Computed values

formula  case  functional  remark  segregation energy from an interstitial site in bulk Cu (negative if bound) [eV]
B at the Σ3 (112)[1-10] symmetric tilt grain boundary in fcc Cu  substituting for Cu 3.0 Å from the boundary plane, one solute atom per 0.63 nm²  DFT-r2SCAN  this method missed its lab check  -0.54